Calculated properties

Within r2SCAN-L, Pd substituting for Be in orthorhombic BeSiN2 (Pna21) (1 in 8) is found to have a theoretical largest gap near EF of 3.292 eV and a theoretical energy gap between occupied and unoccupied states of 0.365 eV.
Within HISS, Ni3Ge4(001) surface (C2/m, No. 12) (9.3 Å thick film) (remark: doubtful: it includes the strain energy of another functional's geometry) is found to have a γ_surf of 1.3 J/m2.
In2Te (Cmcm, No. 63) was studied in PBEsol, where its density of states N(E) averaged over approximately EF ± 0.2 eV equals 0.412 states/eV per atom.
The (110) surface of pyrite-type MgTe2 (Pa-3) (7.4 Å film) was studied in HSE06@PBE, where its theoretical lowest direct band-gap energy E_dir equals 1.654 eV.
Within r2SCAN, Os on the Ru site (OsRu) in Ru4YP2 (P4_2/mnm, No. 136) (substituted fraction x = 1/16) is found to have a length of lattice vector a of 7.443 Å, a cell length c of 3.764 Å, an average of the 9 shortest interatomic distances from the doping site of 2.598 Å and a relative change in volume per atom of 0.118 %.
Within PBEsol, the (010) surface of BaIn4Sb2 (C2/m) (10.2 Å film) is found to have a mean nearest-neighbour distance of 2.991 Å, a film thickness t from the outermost nuclear positions of 8.420 Å and a shortest interatomic distance of 2.836 Å.
Within PBEsol, Sn2Sc2Mg (P4/mbm, No. 127) is found to have a cell volume per atom of 23 Å³/atom.
Ni4TiP2 (P4_2/mnm, No. 136) was studied in SOGGA, where its density of states N(E) averaged over approximately EF ± 0.4 eV equals 0.767 states/eV per atom.
Within r2SCAN+rVV10, GaNiSc2(110) surface (P4/mmm, No. 123) (9.1 Å thick film) is found to have a density of states N(E) averaged over approximately EF ± 0.2 eV of 0.757 states/eV per atom.
Ni on the Au site (NiAu) (4-fold site) in Au3BaGe (C2/m, No. 12) (substituted fraction x = 1/18) was studied in r2SCAN+rVV10, where its density of states N(E) averaged over approximately EF ± 0.4 eV equals 0.371 states/eV per atom.
Within r2SCAN+SOC, Al on the Ge site (AlGe) (4-fold site) in PtCu4Ca2Ge3 (C222, No. 21) (substituted fraction x = 1/9) is found to have a density of states N(E) averaged over approximately EF ± 0.4 eV of 0.382 states/eV per atom.
Within HISS, Mo substituting for V in Ca2VIr3 (P63/mmc) (1 in 6) is found to have a density of states N(E) averaged over approximately EF ± 0.4 eV of 0.443 states/eV per atom.
MoW2Ta3 (P4/mmm, No. 123) was studied in BLYP, where its theoretical electronic band gap equals 0.0 eV.
Within HLE16, a freestanding sheet of ordered SnS0.5Se1.5 (Cm, No. 8) (2L) (remark: doubtful) is found to have a VBM depth below vacuum of 7.5 eV.
Within r2SCAN, VNb2HfN4 (P3m1, No. 156) is found to have a density of states N(E) averaged over approximately EF ± 0.4 eV of 0.304 states/eV per atom.
Within rMS-RPBEl, Fe5Al4Si (P4/mmm) is found to have a density of states N(E) averaged over approximately EF ± 0.2 eV of 0.791 states/eV per atom, a spin polarisation near the Fermi level of -68.23 % and a largest on-site spin moment of 0.848 Bohr magnetons.